According to PBE+D3(BJ), calcium chloride in Fm-3m, cubic has a calculated E$_{g}$ of 4.84 eV. Experimentally, CaCl2 (Pnnm) has a band gap of 10.5 eV (single crystal, XPS and quantum yield).